DFT results

According to DFT (r2SCAN), a (112)-oriented ScPdAg₂ surface (#139) has a surface energy σ of 1.28 J m-2.
According to DFT (r2SCAN), the (11-21) surface of YNiZn (P-62m) (no spin) has a surface energy σ of 1.26 J m-2.
At the r²SCAN+rVV10 level, a (101)-oriented AgTe₂ surface (#12) shows a surface energy σ of 0.37 J m-2.
According to DFT (r2SCAN), a (100)-oriented Fe₂Co₃Si surface (#65) has a surface energy σ of 2.42 J m-2.
According to DFT (r2SCAN), a (112̄8)-oriented Y₂PdAs₂ surface (#186) has a surface energy σ of 1.12 J m-2.
At the DFT (r2SCAN) level, a (101̄1)-oriented Fe₃GaAl₂ surface (#194) shows a surface energy σ of 1.65 J m-2.
According to DFT (r2SCAN), a (102)-oriented In₂BiP surface (#122) has a surface energy σ of 0.46 J m-2.
At the DFT (r2SCAN) level, a (0001)-oriented ordered Mg₁.₅Zn₀.₅Au surface (#164) shows a surface energy σ of 0.87 J m-2.
According to r²SCAN+rVV10, a (102)-oriented La₃CuSi₂ surface (#62) has a surface energy σ of 1.07 J m-2.
At the DFT (r2SCAN) level, a (001)-oriented Ti₈NiCu₃ surface (#123) (another cut) shows a surface energy σ of 1.88 J m-2.
According to DFT (r2SCAN), a (100)-oriented spinel Y₂CdS₄ surface has a surface energy σ of 0.67 J m-2.
At the DFT (r2SCAN) level, a (111)-oriented Cr3Si-type Nb₃Os surface shows a surface energy σ of 2.89 J m-2.
At the DFT (r2SCAN) level, the (01-12) surface of Zn3Al2S6 (R3) shows a surface energy σ of 0.72 J m-2.
At the DFT (r2SCAN) level, a (331)-oriented gallium antimonide surface (remark: may be polar) shows a surface energy σ of 0.73 J m-2.
At the r²SCAN+rVV10 level, the (10-12) surface of Ge3N4 (P31c) shows a surface energy σ of 2.35 J m-2.
According to DFT (r2SCAN), the (111) surface of Hf2VFeAl2 (Amm2) has a surface energy σ of 2.16 J m-2.